According to r2SCAN, the Mn_Al substitutional defect at the coincidence interface between NiAl(110) and O-terminated SiO2(0001) (α-quartz) (minimum-energy site, areal solute density 1/1.74 nm⁻², commensurate 15:8 surface cells, θ = 30°, ε(SiO2) = 2.9%, 0.8%) (remark: an idealized interface, with no sites tried inside the SiO2; the partner has distorted) has a minimum Mn-O distance from the solute of 2.11 angstrom, a minimum Mn-Ni distance from the solute of 2.64 angstrom, a minimum Mn-Al distance from the solute of 2.80 angstrom, a Q_Bader(Mn solute) of 1.02 e, a Hirshfeld magnetic moment on the Mn solute atom of 4.14 μB and a Voronoi volume VV of solute Mn of 15.0 Å³.